Calculated properties

## tetragonal double perovskite strontium zinc tungstate
PBEsol results
mean electron mass: 1.80 electron masses

## silicon tetrahydride in I-43m, biaxial ε_∥ = -1.6%, (111) plane
rVV10 results
remark: doubtful
mean electron mass: 0.82 electron masses

## Ag₆AsPO₈ in R3
PBEsol results
mean electron mass: 0.78 electron masses

## ordered Cs₀.₂₅K₀.₂₅Na₀.₅MgP in I4mm
HSE06 results
mean electron mass: 0.22 electron masses

## C7H5P in Pc, -0.5% uniaxial strain along [010]
r²SCAN results
remark: doubtful: the cell may not be fully relaxed
mean electron mass: 2.47 electron masses

## stolzite (lead tungsten oxide), uniaxial [001] strain of -0.5%
LDA results
mean electron mass: 0.92 electron masses

## Cs₆OSe₂ in P-3m1, at the lattice parameters of Rb₆OSe₂
PBEsol results
mean electron mass: 0.51 electron masses

## Ag3GeF7 in R3m
TASK results
mean electron mass: 0.53 electron masses

## TeSe₃O in P1
PBEsol results
mean electron mass: 0.78 electron masses

## AtIBr₂ in Cmc2₁
r²SCAN+D3(BJ) results
remark: doubtful
mean electron mass: 0.35 electron masses

## NaHTe in P2₁/m
r²SCAN results
mean electron mass: 0.53 electron masses

## InNbO4 in P2/c
PBEsol results
mean electron mass: 1.09 electron masses

## TaYZnSrO₆ in F-43m
HSE06 results
remark: doubtful: two programs disagree under PBEsol
mean electron mass: 0.74 electron masses

## ordered Ca₂Sn₀.₅Ge₀.₅Te₃ in C2/m
r²SCAN results
remark: doubtful
mean electron mass: 0.13 electron masses

## SrTi3O7 in P21/m, -1% uniaxial strain along [100]
PBEsol results
mean electron mass: 1.64 electron masses

## platinum(IV) fluoride in I4₁md
BLYP results
remark: doubtful: the cell's symmetry or starting geometry may have kept it from a lower structure
mean electron mass: 4.33 electron masses

## Nb₄AgCu₃O₁₂ in P1, at 5 GPa
PBEsol results
mean electron mass: 0.94 electron masses

## C₁₄H₈S₂ in P2₁/c, at 2 GPa
MGGAC results
mean electron mass: 1.79 electron masses

## ZrP₂O₆H₂ in P-3m1, biaxial ε_∥ = +1.6%, (0001) plane
LDA results
mean electron mass: 0.90 electron masses

## molybdenum(VI) sulfide in Pnma, biaxial ε_∥ = -1.2%, (001) plane
rev-vdW-DF2 results
remark: doubtful
mean electron mass: 0.99 electron masses

## ordered FeSbSe₀.₇₅S₀.₂₅ in P1, at 10 GPa
r²SCAN results
remark: doubtful
mean electron mass: 1.75 electron masses

## CsFr₃BrCl₃ in Amm2
r²SCAN results
mean electron mass: 0.37 electron masses

## GaInSrO₄ in Imma, at the lattice parameters of BaInGaO₄
PBEsol results
mean electron mass: 0.26 electron masses

## Cd2HgSnTe4 in P1
SCAN+rVV10 results
mean electron mass: 0.15 electron masses

## Al₇N₃Sb₂As₂ in P1
PBEsol+D3 results
remark: doubtful
mean electron mass: 0.36 electron masses

## MgSbSe₃ in R-3
TM results
remark: doubtful
mean electron mass: 0.51 electron masses

## double perovskite strontium nickel tungstate in I4/m, uniaxial [001] strain of +2%
PBEsol results
remark: doubtful
mean electron mass: 0.81 electron masses

## C₄H₅N₃O₅ in P-1
rVV10 results
remark: doubtful
mean electron mass: 5.37 electron masses

## Al₅InP₂As₄ in P3m1, biaxial ε_∥ = -0.5%, (0001) plane
PBEsol results
mean electron mass: 0.34 electron masses

## germanium carbide in P3m1
r²SCAN results
remark: doubtful: the cell isn't fully relaxed
mean electron mass: 0.45 electron masses

## AsIn₂AlO₆ in R3
r²SCAN results
mean electron mass: 1.37 electron masses

## In2SeS in P2/m
HSE06 results
remark: doubtful
mean electron mass: 0.31 electron masses